Q: What does LAK on r²SCAN geometries give for a Zn atom (neighbours O at 1.96, 1.97, 1.97 and 2.08 Å; H at 1.73 Å; nearest metal Zn at 2.79 Å; 1.73 Å from the defect) at interstitial H (charge 0; as H on metal; nearest metals Zn at 1.7 Å, Zn at 1.8 Å, In at 2.4 Å, Zn at 2.5 Å and In at 3.2 Å) in non-crystalline InGaZnO₄ (remark: a learned potential made the glass; this form is never the stable one in HSE06)?
A: The integrated s spin density within the atom's PAW sphere is -0.009 electrons, the spin-up minus spin-down p occupancy of the atom's PAW sphere is -0.002 electrons and the spin-up minus spin-down d occupation in the atom's PAW sphere is 0.067 electrons.